Computed values

Compound & Symmetry & System & measured & Functional & Remark & Enthalpy of formation [eV atom⁻¹] \\
\hline
orthorhombic AsB$_2$In$_2$P$_3$ & Pmm2 & - & - & SCAN & doubtful: it includes the strain energy of another functional's geometry & 0.0 \\
orthorhombic GeSc$_2$Te$_4$ & Cccm & - & - & LDA & - & -0.8 \\
trigonal CdMgTe$_2$ & P3m1 & - & - & rSCAN & doubtful: it includes the strain energy of another functional's geometry & -0.8 \\
cubic AlNTi$_3$ & Pm$\bar{3}$m & - & - & PBEsol & - & -1.0 \\
hexagonal CInV$_2$ & P6$_3$/mmc & - & - & SevenNet-l3i5 (machine-learned potential) & - & -0.4 \\
orthorhombic Ba$_2$C$_4$Mn$_5$ & Fmm2 & - & - & PBE & - & 0.2 \\
In4TeSeS2 & P3m1 & P3m1 order with 12% unlike pairs & - & PBE+D3(BJ) & - & -0.4 \\
tetragonal Ba$_2$FeNbO$_6$ & P4/mmm & - & - & revTPSS & not the ground state; doubtful: it includes the strain energy of another functional's geometry & -2.4 \\
BaHg & Pm-3m & - & - & PBE & - & -0.5 \\
trigonal CuNiPt & P3m1 & - & - & PBE & - & 0.0 \\
Pb2HfSnO6 & Pmm2 & - & - & PBE & - & -1.9 \\
orthorhombic BF$_4$Na & - & - & formation enthalpy = -1844.7 kJ/mol, or -3.1865 eV/atom (298 K) & PBE+D3(BJ) & - & -3.0 \\
orthorhombic PbS$_2$Sn & Imma & - & - & MACE-MPA-0 (machine-learned potential) & - & -0.5 \\
tetragonal AgAlCoTi & P4mm & - & - & MACE-MPA-0 (machine-learned potential) & - & -0.3 \\
Li3Pb & Fm-3m & - & - & PBE & - & -0.3 \\
ordered In$_{0.6}$Ga$_{0.2}$Al$_{0.2}$P & Cm, monoclinic & - & - & revPBE+D3(BJ) & doubtful: it includes the strain energy of another functional's geometry & -0.3 \\
zincblende MoN & - & - & MoN (phase not stated): formation enthalpy = -0.369 eV/atom & PBE+D3(BJ) & - & -0.1 \\
trigonal Co$_5$Ir$_5$Ru$_2$ & P3m1 & - & - & PET-OMat-S (machine-learned potential) & - & 0.1 \\
Ca3Ag3P2As & P-6 & - & - & PET-OMat-S (machine-learned potential) & - & -0.8 \\
Cu3Ni5 & I4/mmm & - & - & LDA & doubtful: it includes the strain energy of another functional's geometry & 0.1 \\
orthorhombic As$_2$Ga$_5$PSb$_2$ & Imm2 & - & - & SevenNet-l3i5 (machine-learned potential) & - & -0.3 \\
rhombohedral CGe$_4$Si$_4$Sn & R3m & - & - & LDA & - & 0.3 \\
trigonal Hf$_2$NbO$_6$ & P$\bar{3}$m1 & - & - & PBEsol & - & -3.2 \\
trigonal S$_3$SeVW & P3m1 & - & - & PBE+D3(BJ) & - & -0.9 \\